formula	symmetry	system	functional	largest shift of a host atom [Å]
GeSi7	P-43m	neutral Ge interstitial, 32-atom cell	PBE	0.145
Al₅GaInAs₇	#1	neutral As self-interstitial (Asᵢ), 28-atom supercell	PBE	2.095
Cu3Au-type AuAg₃	-	neutral B interstitial (Bᵢ), 32-atom supercell	PBE	0.141
Sb₂SSeTe	#160	neutral S self-interstitial (Sᵢ), 35-atom supercell	PBE+D3(BJ)	1.177
KNaBr2F8	I422	neutral Br interstitial, 24-atom cell	PBE	1.351
CaMg14Nb	P-6m2	neutral Mg interstitial, 48-atom cell	PBEsol	1.230
NbHfCN	#160	neutral B interstitial (Bᵢ), 28-atom supercell	r2SCAN	0.534
Hf₈C₅	#166	neutral H interstitial (Hᵢ), 26-atom supercell	r2SCAN	0.020